Relaxed structures from a DFT study of Li on Zn's site next to a vacancy of Se in ZnSe (F-43m)

They can include metastable forms, forms that only their symmetry keeps from distorting, and reference structures, such as a clean host or a free molecule. Many lattices were held, and may come from another functional. Learned potentials proposed many of the starting structures, and made any amorphous part.

A supercell with the defect (1 Li, 31 Se and 31 Zn atoms, charge -1), relaxed in r2SCAN:
63
Lattice="0 11.333 0 -11.333 0 0 0 0 11.333" pbc="T T T"
Zn -5.638 0.029 0.003
Zn -0.005 0.027 0.004
Li -0.047 5.621 0.047
Zn -5.639 5.661 0.004
Zn -8.506 8.494 0.029
Zn -2.588 3.078 0.438
Se -10.029 1.522 1.445
Se -4.211 1.455 1.434
Se -7.087 4.25 1.417
Se -4.144 6.97 1.446
Se -9.915 7.085 1.412
Se -7.06 9.94 1.428
Se -1.417 9.913 1.417
Zn -0.43 3.073 2.59
Zn -2.592 5.236 2.591
Zn -8.56 0.043 2.808
Zn -5.679 2.825 2.841
Zn -8.542 5.674 2.819
Zn -5.623 8.439 2.808
Zn -11.326 8.457 2.82
Zn -2.841 11.321 2.841
Se -10.03 4.221 4.142
Se -1.446 6.97 4.142
Se -7.108 1.417 4.25
Se -1.434 1.454 4.212
Se -4.213 4.232 4.213
Se -7.079 7.068 4.238
Se -9.931 9.921 4.238
Se -4.25 9.892 4.249
Zn -0.002 0.027 5.639
Zn -8.56 2.86 5.623
Zn -5.64 5.664 5.64
Zn -0.005 5.662 5.639
Zn -2.807 8.439 5.623
Zn -2.841 2.825 5.679
Zn -8.503 8.496 5.655
Zn -5.668 11.331 5.669
Se -9.931 1.429 7.077
Se -4.25 1.417 7.108
Se -7.061 4.239 7.061
Se -1.417 4.25 7.087
Se -9.919 7.081 7.069
Se -4.238 7.069 7.077
Se -7.084 9.916 7.084
Se -1.428 9.939 7.06
Zn -8.502 0.014 8.503
Zn -11.326 2.845 8.542
Zn -8.507 5.636 8.508
Zn -2.821 5.673 8.542
Zn -5.653 8.497 8.503
Zn -0.031 8.493 8.507
Zn -2.806 0.044 8.56
Zn -5.622 2.861 8.56
Se -7.076 1.43 9.931
Se -9.917 4.252 9.917
Se -7.068 7.081 9.918
Se -1.416 7.084 9.916
Se -9.918 9.932 9.918
Se -4.237 9.923 9.931
Se -1.446 1.524 10.031
Se -4.142 4.221 10.031
Zn -8.542 2.846 11.326
Zn -2.821 8.458 11.326

A supercell with the defect (1 Li, 31 Se and 31 Zn atoms, charge -1), relaxed in HSE06:
63
Lattice="0 11.333 0 -11.333 0 0 0 0 11.333" pbc="T T T"
Zn -5.64 0.027 0.008
Zn -0.006 0.029 0.006
Zn -5.637 5.661 0.006
Li -0.006 5.662 0.004
Zn -8.508 8.492 0.029
Zn -2.59 3.077 0.423
Se -10.03 1.526 1.447
Se -4.212 1.455 1.433
Se -7.085 4.249 1.418
Se -4.14 6.968 1.447
Se -9.92 7.08 1.41
Se -7.063 9.936 1.43
Se -1.418 9.915 1.418
Zn -0.42 3.075 2.591
Zn -2.591 5.245 2.592
Zn -8.563 0.042 2.806
Zn -5.68 2.82 2.846
Zn -8.542 5.672 2.816
Zn -5.623 8.436 2.806
Zn -11.328 8.458 2.816
Zn -2.846 11.32 2.846
Se -10.031 4.219 4.14
Se -1.447 6.968 4.141
Se -1.433 1.454 4.212
Se -4.213 4.233 4.213
Se -7.079 7.066 4.237
Se -9.934 9.92 4.237
Se -7.111 1.414 4.253
Se -4.253 9.889 4.253
Zn -0.007 0.026 5.64
Zn -8.563 2.861 5.624
Zn -5.641 5.659 5.641
Zn -0.006 5.661 5.638
Zn -2.806 8.436 5.624
Zn -2.846 2.82 5.68
Zn -8.505 8.495 5.651
Zn -5.672 11.328 5.672
Se -9.933 1.429 7.079
Se -4.253 1.414 7.111
Se -7.064 4.237 7.064
Se -1.418 4.249 7.084
Se -9.92 7.08 7.068
Se -4.238 7.066 7.08
Se -7.088 9.912 7.088
Se -1.43 9.936 7.064
Zn -8.504 0.016 8.505
Zn -11.327 2.851 8.542
Zn -8.507 5.639 8.508
Zn -2.816 5.672 8.542
Zn -5.651 8.495 8.505
Zn -0.027 8.493 8.507
Zn -2.805 0.043 8.563
Zn -5.624 2.861 8.563
Se -7.079 1.43 9.934
Se -9.92 4.258 9.919
Se -7.068 7.081 9.92
Se -1.409 7.081 9.918
Se -9.919 9.932 9.92
Se -4.237 9.921 9.934
Se -1.447 1.527 10.031
Se -4.14 4.22 10.031
Zn -8.542 2.851 11.327
Zn -2.816 8.458 11.327

A supercell with the defect (1 Li, 31 Se and 31 Zn atoms, charge -1), relaxed in PBEsol:
63
Lattice="0 11.333 0 -11.333 0 0 0 0 11.333" pbc="T T T"
Zn -5.64 0.027 0.004
Zn -0.007 0.03 0.006
Zn -5.637 5.659 0.006
Zn -8.507 8.493 0.028
Li -0.054 5.613 0.054
Zn -2.598 3.069 0.426
Se -10.025 1.524 1.442
Se -4.213 1.453 1.434
Se -7.085 4.25 1.417
Se -4.142 6.974 1.442
Se -9.914 7.086 1.414
Se -7.061 9.938 1.426
Se -1.417 9.914 1.417
Zn -0.418 3.063 2.601
Zn -2.603 5.248 2.602
Zn -8.559 0.041 2.806
Zn -5.681 2.822 2.845
Zn -8.538 5.678 2.818
Zn -5.625 8.441 2.805
Zn -11.322 8.462 2.818
Zn -2.845 11.319 2.845
Se -10.026 4.223 4.141
Se -1.443 6.973 4.141
Se -1.435 1.452 4.215
Se -4.215 4.232 4.215
Se -7.076 7.07 4.237
Se -9.93 9.924 4.237
Se -7.109 1.416 4.251
Se -4.251 9.89 4.25
Zn -0.003 0.025 5.642
Zn -8.56 2.86 5.625
Zn -5.641 5.664 5.642
Zn -0.007 5.659 5.637
Zn -2.806 8.44 5.624
Zn -2.845 2.821 5.681
Zn -8.505 8.495 5.654
Zn -5.671 11.328 5.671
Se -9.93 1.43 7.077
Se -4.251 1.415 7.109
Se -7.062 4.24 7.061
Se -1.417 4.249 7.086
Se -9.92 7.08 7.068
Se -4.237 7.07 7.077
Se -7.086 9.914 7.086
Se -1.427 9.938 7.061
Zn -8.505 0.013 8.506
Zn -11.323 2.848 8.539
Zn -8.506 5.639 8.506
Zn -2.819 5.677 8.539
Zn -5.654 8.495 8.506
Zn -0.027 8.494 8.506
Zn -2.806 0.042 8.559
Zn -5.624 2.861 8.559
Se -7.076 1.43 9.93
Se -9.914 4.255 9.913
Se -7.068 7.08 9.92
Se -1.412 7.086 9.913
Se -9.92 9.931 9.92
Se -4.237 9.924 9.931
Se -1.444 1.525 10.028
Se -4.141 4.222 10.027
Zn -8.538 2.85 11.321
Zn -2.817 8.462 11.321

A supercell with the defect (1 Li, 31 Se and 31 Zn atoms, charge -1), relaxed in RPBE:
63
Lattice="0 11.333 0 -11.333 0 0 0 0 11.333" pbc="T T T"
Zn -5.635 0.031 0.009
Zn -0.008 0.035 0.008
Zn -5.632 5.659 0.007
Zn -8.524 8.476 0.035
Li -0.135 5.533 0.134
Zn -2.544 3.123 0.446
Se -4.192 1.475 1.416
Se -7.085 4.25 1.417
Se -9.958 7.041 1.378
Se -7.066 9.933 1.427
Se -1.417 9.914 1.417
Se -10.039 1.541 1.452
Se -4.125 6.961 1.452
Zn -0.447 3.126 2.542
Zn -2.542 5.219 2.544
Zn -8.565 0.048 2.803
Zn -2.84 -0.001 2.841
Zn -5.668 2.826 2.841
Zn -8.55 5.679 2.809
Zn -11.321 8.45 2.809
Zn -5.618 8.435 2.803
Se -10.038 4.215 4.126
Se -1.452 6.962 4.126
Se -7.105 1.42 4.246
Se -1.415 1.476 4.191
Se -4.192 4.251 4.192
Se -7.081 7.066 4.232
Se -9.934 9.918 4.232
Se -4.246 9.895 4.247
Zn -0.009 0.032 5.635
Zn -8.565 2.863 5.619
Zn -5.636 5.658 5.636
Zn -0.008 5.659 5.632
Zn -2.803 8.435 5.619
Zn -2.842 2.825 5.668
Zn -8.507 8.493 5.655
Zn -5.67 11.33 5.669
Se -9.933 1.434 7.082
Se -4.248 1.418 7.106
Se -7.067 4.239 7.066
Se -1.417 4.25 7.085
Se -9.924 7.076 7.07
Se -4.233 7.066 7.081
Se -7.086 9.914 7.086
Se -1.426 9.933 7.066
Zn -8.506 0.012 8.507
Zn -11.32 2.858 8.55
Zn -8.524 5.632 8.524
Zn -2.808 5.679 8.549
Zn -5.655 8.493 8.507
Zn -0.034 8.476 8.524
Zn -2.802 0.047 8.564
Zn -5.618 2.864 8.565
Se -7.081 1.435 9.934
Se -7.07 7.076 9.924
Se -9.923 9.93 9.924
Se -4.232 9.918 9.934
Se -1.452 1.541 10.038
Se -4.125 4.215 10.038
Se -9.959 4.289 9.958
Se -1.378 7.042 9.958
Zn -8.55 2.858 11.321
Zn -2.809 8.45 11.321
